{"compound": "Sc₃Sb₂AsSe₃Te₆", "system": "two-dimensional (2D) nanosheet", "method": "WC", "remark": "doubtful", "electron affinity [eV]": 4.99}
{"compound": "1T-hafnium diselenide", "system": "two-dimensional (2D) nanosheet, number of layers: 2", "method": "PBE+D3(BJ)", "electron affinity [eV]": 5.02}